{"formula": "Ge(PO4)F", "sg": "Pnma", "xc": "DFT-r2SCAN", "⟨q_Bader⟩(Ge) [e]": 2.75, "⟨q_Bader⟩(P) [e]": 3.92, "⟨q_Bader⟩(O) [e]": -1.48, "⟨q_Bader⟩(F) [e]": -0.75}
{"formula": "ScIn2", "sg": "I41/amd", "xc": "DFT-r2SCAN", "⟨q_Bader⟩(Sc) [e]": 1.35, "⟨q_Bader⟩(In) [e]": -0.68}
{"formula": "Sc3ZrAl4", "sg": "Pmma", "xc": "DFT-r2SCAN", "⟨q_Bader⟩(Sc) [e]": 1.27, "⟨q_Bader⟩(Zr) [e]": 0.63, "⟨q_Bader⟩(Al) [e]": -1.11}
{"formula": "La7Zn", "sg": "Fm-3m", "xc": "DFT-r2SCAN", "⟨q_Bader⟩(La) [e]": 0.18, "⟨q_Bader⟩(Zn) [e]": -1.23}
{"formula": "TaV2B6", "sg": "P6/mmm", "xc": "DFT-r2SCAN", "⟨q_Bader⟩(Ta) [e]": 1.58, "⟨q_Bader⟩(V) [e]": 1.30, "⟨q_Bader⟩(B) [e]": -0.70}
{"formula": "YFeGa5", "sg": "P4/mmm", "xc": "DFT-r2SCAN", "⟨q_Bader⟩(Y) [e]": 1.50, "⟨q_Bader⟩(Fe) [e]": -0.22, "⟨q_Bader⟩(Ga) [e]": -0.26}
{"formula": "CaPtGeSi", "sg": "Cmcm", "xc": "DFT-r2SCAN", "⟨q_Bader⟩(Ca) [e]": 1.42, "⟨q_Bader⟩(Pt) [e]": -1.98, "⟨q_Bader⟩(Ge) [e]": -0.55, "⟨q_Bader⟩(Si) [e]": 1.10}
{"formula": "C10H12Ag2N2O6S8", "sg": "P21/c", "xc": "r2SCAN+rVV10", "⟨q_Bader⟩(Ag) [e]": 0.64, "⟨q_Bader⟩(C) [e]": -0.23, "⟨q_Bader⟩(O) [e]": -0.56, "⟨q_Bader⟩(N) [e]": 0.87, "⟨q_Bader⟩(H) [e]": 0.08, "⟨q_Bader⟩(S) [e]": 0.21}
{"formula": "C6H14Cl5MoN2O2", "sg": "P-1", "xc": "r2SCAN+rVV10", "⟨q_Bader⟩(N) [e]": -1.30, "⟨q_Bader⟩(H) [e]": 0.10, "⟨q_Bader⟩(Mo) [e]": 2.29, "⟨q_Bader⟩(C) [e]": 0.58, "⟨q_Bader⟩(O) [e]": -1.03, "⟨q_Bader⟩(Cl) [e]": -0.50}
{"formula": "C8H10N4O4S", "sg": "P-1", "xc": "r2SCAN+rVV10", "⟨q_Bader⟩(C) [e]": 0.33, "⟨q_Bader⟩(H) [e]": 0.37, "⟨q_Bader⟩(O) [e]": -0.87, "⟨q_Bader⟩(N) [e]": -0.68, "⟨q_Bader⟩(S) [e]": -0.17}
{"formula": "Ag4ZnIn2", "sg": "C2/m", "xc": "DFT-r2SCAN", "⟨q_Bader⟩(Ag) [e]": -0.21, "⟨q_Bader⟩(Zn) [e]": 0.24, "⟨q_Bader⟩(In) [e]": 0.30}
{"formula": "Zr2Pt2Zn15", "sg": "R-3m", "xc": "DFT-r2SCAN", "⟨q_Bader⟩(Zr) [e]": 1.54, "⟨q_Bader⟩(Pt) [e]": -1.10, "⟨q_Bader⟩(Zn) [e]": -0.06}
{"formula": "Pd3Bi2Sb2", "sg": "C2/m", "xc": "DFT-r2SCAN", "⟨q_Bader⟩(Pd) [e]": -0.47, "⟨q_Bader⟩(Bi) [e]": 0.47, "⟨q_Bader⟩(Sb) [e]": 0.25}
{"formula": "SmAu3Al7", "sg": "R-3c", "xc": "DFT-r2SCAN", "⟨q_Bader⟩(Sm) [e]": 1.55, "⟨q_Bader⟩(Au) [e]": -3.60, "⟨q_Bader⟩(Al) [e]": 1.32}
{"formula": "NdRuAsO", "sg": "P4/nmm", "xc": "DFT-r2SCAN", "⟨q_Bader⟩(Nd) [e]": 2.07, "⟨q_Bader⟩(Ru) [e]": -0.22, "⟨q_Bader⟩(As) [e]": -0.46, "⟨q_Bader⟩(O) [e]": -1.39}
{"formula": "LaMg3Pd2", "sg": "P6/mmm", "xc": "DFT-r2SCAN", "⟨q_Bader⟩(La) [e]": 1.38, "⟨q_Bader⟩(Mg) [e]": 1.31, "⟨q_Bader⟩(Pd) [e]": -2.65}
{"formula": "Ba5Eu8Zn4O21", "sg": "I4/m", "xc": "DFT-r2SCAN", "⟨q_Bader⟩(Ba) [e]": 1.54, "⟨q_Bader⟩(Eu) [e]": 2.01, "⟨q_Bader⟩(Zn) [e]": 1.24, "⟨q_Bader⟩(O) [e]": -1.37}
{"formula": "LaGdO2Br2", "sg": "P4mm", "xc": "r2SCAN+rVV10", "⟨q_Bader⟩(La) [e]": 2.08, "⟨q_Bader⟩(Gd) [e]": 2.12, "⟨q_Bader⟩(O) [e]": -1.35, "⟨q_Bader⟩(Br) [e]": -0.75}
{"formula": "NiPdZn6", "sg": "P4/mmm", "xc": "DFT-r2SCAN", "⟨q_Bader⟩(Ni) [e]": -0.30, "⟨q_Bader⟩(Pd) [e]": -0.64, "⟨q_Bader⟩(Zn) [e]": 0.16}
{"formula": "Ba2In4Ga3Ge", "sg": "P-4m2", "xc": "DFT-r2SCAN", "⟨q_Bader⟩(Ba) [e]": 1.26, "⟨q_Bader⟩(In) [e]": -0.12, "⟨q_Bader⟩(Ga) [e]": -0.46, "⟨q_Bader⟩(Ge) [e]": -0.66}
{"formula": "Pt12ZnGa3", "sg": "P4/mmm", "xc": "DFT-r2SCAN", "⟨q_Bader⟩(Pt) [e]": -0.32, "⟨q_Bader⟩(Zn) [e]": 0.81, "⟨q_Bader⟩(Ga) [e]": 1.00}
{"formula": "Y2Rh5SnSi2", "sg": "P4/mbm", "xc": "DFT-r2SCAN", "⟨q_Bader⟩(Y) [e]": 1.75, "⟨q_Bader⟩(Rh) [e]": -0.97, "⟨q_Bader⟩(Sn) [e]": 0.34, "⟨q_Bader⟩(Si) [e]": 0.52}
{"formula": "Sr3MnN3", "sg": "P63/m", "xc": "DFT-r2SCAN", "⟨q_Bader⟩(Sr) [e]": 1.39, "⟨q_Bader⟩(Mn) [e]": 0.86, "⟨q_Bader⟩(N) [e]": -1.65}
{"formula": "La8Bi5Se", "sg": "I-4", "xc": "r2SCAN+rVV10", "⟨q_Bader⟩(La) [e]": 1.25, "⟨q_Bader⟩(Bi) [e]": -1.69, "⟨q_Bader⟩(Se) [e]": -1.54}